DFT results

crystal; symmetry; case; functional; lowest optical phonon at the zone centre (negative if imaginary) [cm⁻¹]
zinc-blende SiGe; F-43m, cubic; +2.25% uniaxial strain along [110], other dimensions held; r2SCAN; 400.6